First-principles data

At the HSE06 hybrid DFT level, cubic InI [Fm-3m] shows a hole Fermi surface complexity factor (HSE06) of 3.8, a hole mass mh along the lowest-mass direction with the HSE06 hybrid functional of 0.24 mₑ, a largest eigenvalue of the HSE06 hole effective mass tensor of 0.24 mₑ, a HSE06 minimum direct VB1–VB2 splitting near the VBM of 2.29 eV, an assured Nv*K* for holes (HSE06) of 3.8 and an assured DOS mass md* for holes from HSE06 of 0.58 mₑ. At the HSE06 hybrid DFT level, tetragonal Sr₃PbS₄ [I4/mmm] (carriers: both) shows a hole Fermi surface complexity factor (HSE06) of 5.8, an assured Nv*K* for holes (HSE06) of 5.8 and a HSE06 minimum direct VB1–VB2 splitting near the VBM of 1.32 eV.